Simulation summary

Formula	Space group	System	Theory	Result
trigonal CaYCu2Ge2	P-3m1	(11-20) slab, 8.4 Å film	WC	electronic density of states near the Fermi level (within about 0.2 eV) 0.544 states/eV per atom
hexagonal Sc2Co3Ga	P63/mmc	(10-10) slab, 8.6 Å film	GGA-PBEsol	electronic density of states near the Fermi level (within about 0.2 eV) 1.370 states/eV per atom; electron spin polarization in an energy window around EF -40.18 %; largest local magnetic moment (spin contribution) 0.840 μ_B
monoclinic Ti2V2C3	C2/m	(010) slab, 7.5 Å film	LDA	electronic density of states near the Fermi level (within about 0.2 eV) 0.565 states/eV per atom
tetragonal Pd4Bi3	I4/mmm	(101) slab, 10.4 Å film	GGA-PBEsol	electronic density of states near the Fermi level (within about 0.2 eV) 0.451 states/eV per atom
tetragonal WRu5Al4	P4/mmm	(101) slab, 11.7 Å film	mBEEF	electronic density of states near the Fermi level (within about 0.2 eV) 0.642 states/eV per atom
orthorhombic YHfNi2Al4	Amm2	(010) slab, 8.1 Å film	r²SCAN+rVV10	electronic density of states near the Fermi level (within about 0.2 eV) 0.519 states/eV per atom
YAlSi	I41md	(110) surface, 7.2 Å film	WC	electronic density of states near the Fermi level (within about 0.2 eV) 0.462 states/eV per atom
AgIn3	P-6m2	-	r²SCAN	electronic density of states near the Fermi level (within about 0.2 eV) 0.421 states/eV per atom; average band velocity magnitude at EF 10.84 10⁵ m/s
hexagonal HfTaB4	P6/mmm	(11-20) slab, 4.7 Å film	HSE12s+SOC	electronic density of states near the Fermi level (within about 0.2 eV) 0.331 states/eV per atom
trigonal MgInVCl6	P312	(11-20) slab, 12.6 Å film	GGA-PBEsol	electronic density of states near the Fermi level (within about 0.2 eV) 0.555 states/eV per atom; electron spin polarization in an energy window around EF 100 %
Sc5IrPt4	P4/mmm	-	HSE	electronic density of states near the Fermi level (within about 0.2 eV) 0.425 states/eV per atom
orthorhombic InTeS	Cmcm	(010) slab, 13.8 Å film	LDA	electronic density of states near the Fermi level (within about 0.2 eV) 0.744 states/eV per atom
orthorhombic Hf3NbCN2	Imm2	(010) slab, 4.5 Å film	vdW-DF-cx	electronic density of states near the Fermi level (within about 0.2 eV) 0.437 states/eV per atom
tetragonal ScPd7Ga2	I4/mmm	-	HSE	electronic density of states near the Fermi level (within about 0.2 eV) 0.140 states/eV per atom
VIr3	P63/mmc	(10-10) surface, 9.4 Å film	MS-B86bl	electronic density of states near the Fermi level (within about 0.2 eV) 0.749 states/eV per atom
tetragonal cadmium(II) oxide	I4/mcm	-	OFR2	electronic density of states near the Fermi level (within about 0.2 eV) 0.098 states/eV per atom